Simulation summary

Compound; Symmetry; System; Method; Result
TiZrGe2; P-6m2, #187; -; GGA-PBEsol; "density 6.774 g/cm^3; mean NN distance 2.751 Å; a-axis length 3.047 Å; c-axis lattice parameter 8.669 Å; Zr-site bond length averaged over the 12 nearest neighbours 2.961 Å"
Fe3Sb4O6F6; I-43m, #217; -; r²SCAN; largest local spin magnetic moment μ_spin 3.720 Bohr magnetons
LaAgZnAs2; P3m1, #156; under +1.8% shear between [1-100] and [0001]; MACE-MPA-0 (machine-learned potential); "energy relative to the unstrained structure 0.259 meV per atom; shear stress component 0.218 GPa"
HfNbCN; P4/mmm, #123; using the TiNbCN cell parameters; GGA-PBE; calculated E_g 0.00 eV